Simulation summary

| compound | symmetry | case | functional | remark | result |
|---|---|---|---|---|---|
| NiAgCu2 | I4/mmm | neutral Cu-on-Ag antisite, 32-atom cell | DFT-PBEsol | - | average DOS within approximately ±0.4 eV of the Fermi level 0.662 states/eV per atom |
| RbAgH2Br4 (010) | I222 | film thickness 4.0 Å | HISS | doubtful: it includes the strain energy of another functional's geometry | specific surface energy 0.06 J/m^2 |
| HfZr4N | P-1 | - | DFT-r2SCAN | - | volume 19.9 Å3/atom |
| Al2PAs | R3m | neutral As(P) (site 3 of 4), 48 atoms per supercell, pure elements as reference | DFT-HSE06 | doubtful: it includes the strain energy of another functional's geometry | defect formation enthalpy ΔHf 0.15 eV |
| BaScTe3 | C2/m | - | PET-OMAD-S+D3(BJ) (machine-learned potential) | - | volume 33.4 Å3/atom |
| HfV6Ge6 | P6/mmm | - | DFT-PBEsol | - | theoretical energy band gap 0.00 eV |
| Mg2Cd3Se2Te3 | Cm | (010) surface, 6.7 Å film | DFT-HSE06 | - | nearest-neighbor distance averaged over all atoms 2.636 Å; film thickness measured between the outermost atomic centers 5.009 Å; shortest interatomic distance 2.512 Å |
| LiAuS2 | C2/m | (100) surface, 13.4 Å film | DFT-PBEsol | - | E_vac − E_CBM 5.53 eV |
| Pt5NiAl9 | P3m1 | neutral Ni-on-Al antisite (site 3 of 9), 45-atom cell, from the pure elements | DFT-HSE06 | doubtful: it includes the strain energy of another functional's geometry | defect formation enthalpy ΔHf 2.21 eV |
| Zr2Ti3NbN6 | Pmm2 | - | HISS | - | average DOS within approximately ±0.4 eV of the Fermi level 0.330 states/eV per atom |
| NaBGeO4 | I-4 | (100) surface, 4.8 Å film | DFT-PBEsol | - | specific surface energy 0.47 J/m^2 |
| ScCuSnS3 (110) | Cmc2_1 | film thickness 7.2 Å | DFT-PBEsol | - | E_vac − E_CBM 3.95 eV |
| Na2NiO2 | Cmc2_1 | Co(Ni), site fraction 1/6 | r2SCANh | doubtful: the run may have ended in a false, metastable or unconverged electronic or spin state | theoretical largest Eg near the Fermi energy 2.389 eV; theoretical energy gap between occupied and unoccupied states 2.389 eV; total magnetization of the cell 1 μB; largest on-site spin moment 1.012 μB |
| HfCr2Al5 | C2/m | neutral Hf(Al) (next to 8 Al and 4 Hf), 32 atoms per supercell, pure elements as reference | vdW-DF3-opt2 | doubtful: it includes the strain energy of another functional's geometry | defect formation enthalpy ΔHf 1.06 eV |
| PtPd2Ni5 | Pmm2 | neutral Pd(Ni) (site 5 of 5), 32 atoms/cell | DFT-r2SCAN | - | average nearest-neighbor outward relaxation at the defect site 0.047 Å; maximum change in position of a host atom 0.081 Å |
| Pt8In (100) | I4/mmm | film thickness 8.4 Å | r2SCAN+SOC | - | work function Φ 5.19 eV |